Computed values

We ran r2SCAN with half a core hole on a hydroxyl's O at interstitial H (charge +1) in a-In–Ga–Zn–O with cation ratio In:Ga:Zn = 2:1:1 (remark: such values missed their lab check; a learned potential made the glass; some sites aren't minima in HSE06; some sites include a lasting rearrangement of the glass) and found that its shift of the centroid of the O K-edge absorption (relative to the same atom without the defect, mean over 33 sites) is 1.42 eV, its shift of the centroid of the O K-edge absorption (relative to the same atom without the defect, lowest of 33 sites) is 0.98 eV, its shift of the centroid of the O K-edge absorption (relative to the same atom without the defect, highest of 33 sites) is 1.77 eV, its scatter (1σ) of the shift of the centroid of the O K-edge absorption (over 33 sites) is 0.20 eV, its shift of the centroid of the O K-edge absorption (relative to the same atom without the defect, mean over the 7 sites where it's bonded to 2 In and 1 Zn) is 1.50 eV and its shift of the centroid of the O K-edge absorption (relative to the same atom without the defect, mean over the 8 sites where it's bonded to 3 In) is 1.39 eV.
We ran r2SCAN with half a core hole on the O atom (of those within 4 Å) whose 1s level changes most at an O vacancy (charge 0) in a-In–Ga–Zn–O with cation ratio In:Ga:Zn = 2:1:2 (remark: such values missed their lab check; a learned potential made the glass; some sites may ionize in a larger cell; some sites include a lasting rearrangement of the glass) and found that its shift of the centroid of the O K-edge absorption (relative to the same atom without the defect, mean over the 3 sites where it's bonded to 1 In and 2 Ga) is -0.15 eV.
We ran r2SCAN with half a core hole on a hydroxyl's O at interstitial H (charge +1) in amorphous indium-gallium oxide (1:2 In:Ga) (remark: such values missed their lab check; a learned potential made the glass; some sites aren't minima in HSE06; some sites include a lasting rearrangement of the glass) and found that its shift of the centroid of the O K-edge absorption (relative to the same atom without the defect, mean over 32 sites) is 1.38 eV, its shift of the centroid of the O K-edge absorption (relative to the same atom without the defect, lowest of 32 sites) is 0.86 eV, its shift of the centroid of the O K-edge absorption (relative to the same atom without the defect, highest of 32 sites) is 1.86 eV, its scatter (1σ) of the shift of the centroid of the O K-edge absorption (over 32 sites) is 0.25 eV, its shift of the centroid of the O K-edge absorption (relative to the same atom without the defect, mean over the 7 sites where it's bonded to 2 Ga) is 1.34 eV and its shift of the centroid of the O K-edge absorption (relative to the same atom without the defect, mean over the 7 sites where it's bonded to 2 In and 1 Ga) is 1.36 eV.
We ran r2SCAN with half a core hole on the O atom (of those within 4 Å) whose 1s level changes most at an O vacancy (charge +2) in Ga$_2$O$_3$ in the amorphous phase (remark: such values missed their lab check; a learned potential made the glass; some sites aren't minima in HSE06; some sites include a lasting rearrangement of the glass) and found that its shift of the centroid of the O K-edge absorption (relative to the same atom without the defect, mean over 39 sites) is -0.19 eV, its shift of the centroid of the O K-edge absorption (relative to the same atom without the defect, lowest of 39 sites) is -1.09 eV, its shift of the centroid of the O K-edge absorption (relative to the same atom without the defect, highest of 39 sites) is 0.66 eV, its scatter (1σ) of the shift of the centroid of the O K-edge absorption (over 39 sites) is 0.34 eV, its shift of the centroid of the O K-edge absorption (relative to the same atom without the defect, mean over the 34 sites where it's bonded to 3 Ga) is -0.14 eV and its shift of the centroid of the O K-edge absorption (relative to the same atom without the defect, mean over the 3 sites where it's bonded to 4 Ga) is -0.61 eV.